When tetragonal SrCa2Si (space group P4/mmm) is calculated with OFR2, the average Fermi velocity is 3.714 10⁵ m/s.
When orthorhombic Ba2SrCa (space group Cmm2) is calculated with PBEsol (remark: doubtful), the average Fermi velocity is 2.216 10⁵ m/s.
We ran TM on Rh (space group P63/mmc) and found that its average Fermi velocity is 4.109 10⁵ m/s.
When tetragonal LaYSn2 (space group P4/mmm) is calculated with LDA (remark: doubtful), the average Fermi velocity is 2.912 10⁵ m/s.
We ran HSEsol on tetragonal Ca2AgZn (space group P4/mmm) (remark: doubtful) and found that its average Fermi velocity is 6.535 10⁵ m/s.
We ran LDA on rhombohedral Pd2In (space group R3m) (remark: doubtful) and found that its average Fermi velocity is 6.244 10⁵ m/s.
We ran r2SCAN-L on trigonal SrLa (space group P-3m1) (same cell size and shape as CaLa) (remark: doubtful) and found that its average Fermi velocity is 2.000 10⁵ m/s.
We ran r2SCAN-L on orthorhombic PdSnBi2 (space group Cmmm) (remark: doubtful) and found that its average Fermi velocity is 7.897 10⁵ m/s.
We ran revTPSS on L10 AuCu (space group P4/mmm) (-2.4% uniaxial strain along [001], other dimensions held) (remark: doubtful) and found that its average Fermi velocity is 9.575 10⁵ m/s.
When WZrGe2 (space group P-6m2) is calculated with r2SCAN+SOC, the average Fermi velocity is 3.681 10⁵ m/s.
When cubic Zr3Zn (space group Pm-3m) is calculated with HSE06 (remark: doubtful), the average Fermi velocity is 2.993 10⁵ m/s.
We ran r2SCAN on trigonal Nb2C (space group P-3m1) (remark: doubtful) and found that its average Fermi velocity is 3.133 10⁵ m/s.
When tetragonal Al (space group I4/mmm) is calculated with LDA (remark: doubtful), the average Fermi velocity is 14.76 10⁵ m/s.
When orthorhombic ZrZnSb2 (space group Amm2) is calculated with HSE06 (remark: doubtful), the average Fermi velocity is 6.112 10⁵ m/s.
We ran AM05 on trigonal Ti2C (space group P-3m1) (remark: doubtful) and found that its average Fermi velocity is 2.457 10⁵ m/s.
We ran HISS+SOC on rhombohedral SrPd (space group R-3m) (remark: doubtful) and found that its average Fermi velocity is 3.941 10⁵ m/s.